single W atom on freestanding pristine monolayer MoSe2 in the 1H phase / RPBE on r²SCAN+rVV10 geometries (remark: the same calculation in r2SCAN+rVV10 missed its lab check; a lower state that displaces an atom of the sheet isn't counted) / binding energy (at its deepest site, against the free atom, positive if bound) 2.36 eV
CH2CHCH* → CHCHCH* + H* on Co/Si-terminated CoSi2(110) / r²SCAN+rVV10//rev-vdW-DF2 (remark: not checked against measurements) / reaction energy (each species adsorbed separately) -0.55 eV
amorphous In-Zn oxide (In:Zn = 1:1), Zn atom (bonded to 4 O at 1.95 to 2.16 Å), defect-free, quenched sample 3 / LAK on r²SCAN geometries (remark: such values missed their lab check; a learned potential made the glass) / quadrupole coupling C_Q of ⁶⁷Zn 51.4 MHz
Cl-doped amorphous In-Zn-O (one Cl_O, In:Zn = 1:2), at an O site originally bonded to Zn at 2.02 Å, In at 2.09 Å, In at 2.13 Å, Zn at 2.22 Å, Fermi level at the conduction band minimum, against ½Cl2 and ½O2 / HSE06 (relaxed in HSE06) (remark: a learned potential made the glass; not checked against measurements; one site in one model; may include the glass's own relaxation) / formation energy (charge +1) 1.64 eV
single Mn-for-Ir substitution in the uppermost atomic plane of Ir(100) / BEEF-vdW on rescaled rev-vdW-DF2 geometries (remark: the same calculation in rev-vdW-DF2 missed its lab check on pure metals; the real surface reconstructs, unlike this one) / substitution energy (Mn taken from a free Mn atom, Ir returned to solid Ir) -4.07 eV / segregation energy (from the like site 3.8 Å deep, negative if this site is favored) -0.22 eV
ZrO2 in the tetragonal P42/nmc phase with 3.12% anion-site N substitution and compensating vacancies on 1.56% of the O sites, in-plane lattice fixed to that of the (111)-oriented polar phase under +2% biaxial strain, own lowest-energy orientation, Zr32O61N2 supercell / r²SCAN+rVV10 (remark: not checked against measurements; the tetragonal cell is distorted, and is tetragonal only on average) / mean optical permittivity 5.14
O vacancy in amorphous In–Ga–Zn–O with a cation ratio In:Ga:Zn of 2:3:1, 174-atom model no. 3, E_F = E_CBM, chemical potential from ½O2 / HSE06 (relaxed in HSE06) (remark: a learned potential made the glass; not checked against measurements) / formation energy at the most stable site (charge +2) 2.37 eV / formation energy at the most stable site (charge 0) 2.38 eV
cobalt monosilicide (CoSi) (space group P213, No. 198), unsupported (111) film with a thickness of 0.76 nm, made, asymmetric slab of 12 atomic layers, Co-terminated top surface cut 0.71 Å above the next Si layer / RPBE on rescaled r²SCAN geometries (remark: this method missed its lab check on elements' work functions) / work function (mean of the top and bottom faces) 4.72 eV
ilmenite-type NaTaO3, stress-free, space group R-3 / r²SCAN+rVV10 (remark: not checked against measurements; the ilmenite-type cell's phonons weren't tested) / shortest lattice constant 5.322 Å / middle lattice constant 5.322 Å / longest lattice constant 15.410 Å / volume per formula unit 63.01 Å³ / largest displacement from an ideal site 0.06 Å
alpha-Al2O3 (space group R-3c), C on O's site next to C on O's site, charge -1, C1 symmetry, local vibrational mode: the highest of 2 / r2SCAN meta-GGA (remark: its lab check passed, but had no case like this) / harmonic wavenumber 987 cm-1 / harmonic wavenumber (¹³C in place of ¹²C at both of the defect's C) 958 cm-1
platinum (Pt) (space group Fm-3m, No. 225), interstitial F (F_{i}) diffusion / RPBE + harmonic transition-state theory on rescaled r²SCAN geometries and vibrations (remark: not checked against measurements; run without spin, though r2SCAN would give the crystal moments; most of the impurity would be trapped at vacancies, so a measured diffusivity would be lower) / log10 of the diffusivity in m²/s (100 °C) -14.7 / log10 of the diffusivity in m²/s (400 °C) -10.9 / log10 of the diffusivity in m²/s (800 °C) -9.2 / activation energy of diffusion (Arrhenius slope at 400 °C) 0.63 eV / log10 of the diffusion prefactor D0 in m²/s (400 °C) -6.3
molybdenum atom replacing aluminum at the Σ3 [1-10](112) symmetric tilt grain boundary in RuAl of CsCl type, one segregated atom for every 0.87 nm² of boundary / RPBE (remark: not checked against measurements) / Rice-Wang change in the work of separation per solute atom (negative if embrittling) (solute left where the cleavage finds it) 0.87 eV